zincblende GaN containing substitutional Be (8.33 at.%, cation basis) and O (8.33 at.%, anion basis), stress-free, one quasi-random Ga44Be4N44O4 cell
functional: HSE06 on r2SCAN+rVV10 geometries
remark: not checked against measurements
energy above the wurtzite phase: 12.7 meV per formula unit

lutetium-doped AlN, rocksalt phase, doping level 25% of cation sites, stress-free, one quasi-random Al36Lu12N48 cell
functional: r2SCAN
remark: the same calculation in r2SCAN+rVV10 missed its lab check
energy above the wurtzite phase: 339.4 meV per formula unit

AlN:Sc (29.2 cat%), layered hexagonal structure with the layers fixed flat, stress-free, one quasi-random Al34Sc14N48 cell
functional: PBEsol
remark: not checked against measurements
energy above the wurtzite phase: 60.3 meV per formula unit

lanthanum-doped Al0.83Sc0.17N, rocksalt phase, doping level 4.17% of cation sites, stress-free, one quasi-random Al38Sc8La2N48 cell
functional: r2SCAN+rVV10
remark: this method missed its lab check
energy above the wurtzite phase: 331.9 meV per formula unit

halite-structured GaN with a cation-site Mg occupancy of 2.08% and an anion-site O occupancy of 2.08%, stress-free, one quasi-random Ga47MgN47O cell
functional: r2SCAN+rVV10
remark: this method missed its lab check
energy above the wurtzite phase: 851.6 meV per formula unit

GaN:Nd (4.17 cat%), layered hexagonal structure with the layers fixed flat, stress-free, one quasi-random Ga46Nd2N48 cell
functional: LDA
remark: not checked against measurements
energy above the wurtzite phase: 456.8 meV per formula unit

GaN with dual cation substitution by Ca (4.17%) and Si (4.17%) in the layered-hexagonal (h-BN-type) phase, layers held planar, stress-free, one quasi-random Ga44Ca2Si2N48 cell
functional: r2SCAN+rVV10
remark: not checked against measurements
energy above the wurtzite phase: 471.7 meV per formula unit

layered hexagonal (held flat) Al0.67Sc0.33N with Be on 12.5% of the cation sites and compensating vacancies on 4.17% of the N sites, stress-free, one quasi-random Al26Sc16Be6N46 cell
functional: PBEsol
remark: not checked against measurements
energy above the wurtzite phase: 72.8 meV per formula unit

Al0.83Sc0.17N:Y (4.17 cat%), layered hexagonal structure with the layers fixed flat, stress-free, one quasi-random Al38Sc8Y2N48 cell
functional: r2SCAN+rVV10
remark: not checked against measurements
energy above the wurtzite phase: 160.3 meV per formula unit

rock salt GaN with Sc on 66.7% of the cation sites, stress-free, one quasi-random Sc32Ga16N48 cell
functional: HSE06 on r2SCAN+rVV10 geometries
remark: the same calculation in r2SCAN+rVV10 missed its lab check
energy above the wurtzite phase: 5.3 meV per formula unit

AlN with dual cation substitution by Ca (4.17%) and Zr (4.17%) in the layered-hexagonal (h-BN-type) phase, layers held planar, stress-free, one quasi-random Al44Ca2Zr2N48 cell
functional: HSE06 on r2SCAN+rVV10 geometries
remark: not checked against measurements
energy above the wurtzite phase: 195.8 meV per formula unit

yttrium-doped Al0.83Sc0.17N, rocksalt phase, doping level 8.33% of cation sites, stress-free, one quasi-random Al36Sc8Y4N48 cell
functional: r2SCAN
remark: the same calculation in r2SCAN+rVV10 missed its lab check
energy above the wurtzite phase: 273.8 meV per formula unit

layered hexagonal (held flat) Al0.67Sc0.33N with Ca on 4.17% of the cation sites and Si on 4.17% of the cation sites, stress-free, one quasi-random Al28Sc16Si2Ca2N48 cell
functional: r2SCAN
remark: not checked against measurements
energy above the wurtzite phase: 95.8 meV per formula unit

indium-doped AlN, rocksalt phase, doping level 4.17% of cation sites, stress-free, one quasi-random Al46In2N48 cell
functional: LDA
remark: the same calculation in r2SCAN+rVV10 missed its lab check
energy above the wurtzite phase: 255.2 meV per formula unit

rock salt ZnO with Mg on 41.7% of the cation sites, stress-free, one quasi-random Zn28Mg20O48 cell
functional: HSE06 on r2SCAN+rVV10 geometries
remark: the same calculation in r2SCAN+rVV10 missed its lab check
energy above the wurtzite phase: 78.7 meV per formula unit

rock salt Al0.67Sc0.33N with Lu on 4.17% of the cation sites, stress-free, one quasi-random Al30Sc16Lu2N48 cell
functional: HSE06 on r2SCAN+rVV10 geometries
remark: the same calculation in r2SCAN+rVV10 missed its lab check
energy above the wurtzite phase: 124.8 meV per formula unit

rock salt GaN with Er on 25% of the cation sites, stress-free, one quasi-random Ga36Er12N48 cell
functional: LDA
remark: the same calculation in r2SCAN+rVV10 missed its lab check
energy above the wurtzite phase: 500.4 meV per formula unit

GaN:In (33.3 cat%), layered hexagonal structure with the layers fixed flat, stress-free, one quasi-random Ga32In16N48 cell
functional: r2SCAN
remark: not checked against measurements
energy above the wurtzite phase: 425.4 meV per formula unit

halite-structured Al0.67Sc0.33N with a cation-site Be occupancy of 2.08% and an anion-site O occupancy of 2.08%, stress-free, one quasi-random Al31Sc16BeN47O cell
functional: PBEsol
remark: the same calculation in r2SCAN+rVV10 missed its lab check
energy above the wurtzite phase: 34.2 meV per formula unit

layered hexagonal (held flat) GaN with Mg on 4.17% of the cation sites and Ti on 4.17% of the cation sites, stress-free, one quasi-random Ga44Mg2Ti2N48 cell
functional: r2SCAN
remark: not checked against measurements
energy above the wurtzite phase: 430.9 meV per formula unit

boron-doped zinc blende AlN, 8.33 at.% on the cation sublattice, stress-free, one quasi-random Al44B4N48 cell
functional: PBEsol
remark: not checked against measurements
energy above the wurtzite phase: 33.7 meV per formula unit

gadolinium-doped zinc blende GaN, 16.7 at.% on the cation sublattice, stress-free, one quasi-random Ga40Gd8N48 cell
functional: HSE06 on r2SCAN+rVV10 geometries
remark: not checked against measurements
energy above the wurtzite phase: 50.6 meV per formula unit

layered hexagonal (held flat) AlN with Er on 50% of the cation sites, stress-free, one quasi-random Al24Er24N48 cell
functional: r2SCAN
remark: not checked against measurements
energy above the wurtzite phase: 146.2 meV per formula unit

rock salt ZnO with In on 4.17% of the cation sites and compensating vacancies on 2.08% of the cation sites, stress-free, one quasi-random Zn45In2O48 cell
functional: LDA
remark: the same calculation in r2SCAN+rVV10 missed its lab check
energy above the wurtzite phase: 170.8 meV per formula unit

co-substituted layered hexagonal GaN (no buckling allowed) with Zn at a cation fraction of 2.08% and O at an anion fraction of 2.08%, stress-free, one quasi-random Ga47ZnN47O cell
functional: r2SCAN
remark: not checked against measurements
energy above the wurtzite phase: 482.0 meV per formula unit

zinc and zirconium co-doped zinc blende GaN, 25 at.% Zn and 25 at.% Zr on the cation sublattice, stress-free, one quasi-random Ga24Zn12Zr12N48 cell
functional: r2SCAN+rVV10
remark: not checked against measurements
energy above the wurtzite phase: 39.9 meV per formula unit

AlN with dual cation substitution by Ca (8.33%) and Ta (4.17%) in the layered-hexagonal (h-BN-type) phase, layers held planar, stress-free, one quasi-random Al42Ca4Ta2N48 cell
functional: LDA
remark: not checked against measurements
energy above the wurtzite phase: 142.7 meV per formula unit

GaN with dual cation substitution by Ca (12.5%) and Si (12.5%) in the layered-hexagonal (h-BN-type) phase, layers held planar, stress-free, one quasi-random Ga36Ca6Si6N48 cell
functional: r2SCAN+rVV10
remark: not checked against measurements
energy above the wurtzite phase: 414.9 meV per formula unit

zinc blende AlN with Mg on 4.17% of the cation sites and Ta on 2.08% of the cation sites, stress-free, one quasi-random Al45Mg2TaN48 cell
functional: r2SCAN+rVV10
remark: not checked against measurements
energy above the wurtzite phase: 62.6 meV per formula unit

rock salt GaN with Yb on 16.7% of the cation sites, stress-free, one quasi-random Ga40Yb8N48 cell
functional: r2SCAN+rVV10
remark: this method missed its lab check
energy above the wurtzite phase: 631.0 meV per formula unit

GaN:In (4.17 cat%), layered hexagonal structure with the layers fixed flat, stress-free, one quasi-random Ga46In2N48 cell
functional: r2SCAN
remark: not checked against measurements
energy above the wurtzite phase: 488.4 meV per formula unit

vacancy-compensated Ca-substituted B1-GaN (dopant cation fraction 12.5%, 4.17% of N sites empty), stress-free, one quasi-random Ga42Ca6N46 cell
functional: r2SCAN+rVV10
remark: this method missed its lab check
energy above the wurtzite phase: 541.8 meV per formula unit